{"formula": "tetragonal AlLaZnIn₂", "sg": "#107", "xc": "SevenNet-0 (machine-learned potential)", "volume per atom [A^3/atom]": 23.8}
{"formula": "Ga4AsSb3", "sg": "Pmm2", "xc": "optB88-vdW", "enthalpy of formation [eV per atom]": -0.18}
{"formula": "hexagonal Ta₂VC", "sg": "#194", "case": "on the lattice of Ta2AlC", "xc": "DFT-PBEsol", "density of states N(E) averaged over approximately EF ± 0.2 eV [states/eV per atom]": 1.075, "spin polarisation of the electronic states near the Fermi level [%]": -1.16, "largest local magnetic moment (spin contribution) [μ_B]": 0.652}
{"formula": "rhombohedral NaLa₂TaS₆", "sg": "#146", "xc": "DFT-PBEsol", "enthalpy of formation [eV per atom]": -1.58}
{"formula": "tetragonal Pt₂AuZn₃", "sg": "#123", "case": "at 3 GPa", "xc": "DFT (LDA)", "calculated band gap [eV]": 0.00}
{"formula": "trigonal RbMgSbI₆", "sg": "#149", "xc": "BEEF-vdW", "volume per atom [A^3/atom]": 47.8}
{"formula": "Mg3ZnO4", "sg": "Cmmm", "case": "at 8 GPa", "xc": "DD-r2SCANH", "calculated band gap [eV]": 7.26}
{"formula": "cubic FePbF₆", "sg": "#225", "xc": "DFT-PBEsol", "remark": "doubtful: the cells may be in different spin or electronic states, so their differences needn't come from the stated change; without LO-TO splitting", "highest Γ-point phonon frequency [cm-1]": 475}